Sc at a Σ = 13 (510)[001] symmetric tilt GB in body-centred cubic Mo, substituting on the most compressed Mo site, one solute atom per 0.76 nm² | DFT (r2SCAN) (remark: this method missed its lab check) | segregation energy relative to a substitutional site in bulk Mo (negative = favorable segregation): 0.38 eV